Simulation summary

TlInAs2 in P4/mmm by LDA+SOC → N(E) within ~0.2 eV of EF 0.407 states/eV per atom, Fermi-surface average of vF 7.832 10⁵ m/s